First-principles data

Pb₄K₃O₆ [R3, rhombohedral] / DFT (r2SCAN) / volumetric mass density: 5.66 g/cm³ / signed distance to the hull of all other phases (positive above): 121 meV atom⁻¹ / E_coh: 3.63 eV/atom / electronic density of states at the Fermi level N(EF): 0.34 per eV per atom
CePbSr₄O₈ [P2/m, monoclinic] / DFT (r2SCAN) / average volume per atom: 16.0 A^3/atom
FeMn₂Sb₂ [Ibam, orthorhombic] / DFT (r2SCAN) / volumetric mass density: 6.65 g/cm³ / signed distance to the hull of all other phases (positive above): 102 meV atom⁻¹ / E_coh: 3.33 eV/atom / electronic density of states at the Fermi level N(EF): 0.27 per eV per atom
Rb₂CsI₂Br [I4/mmm, tetragonal] / AFQMC on cohesion (against r2SCAN+rVV10) / AFQMC correction to E_coh: -0.02 eV/atom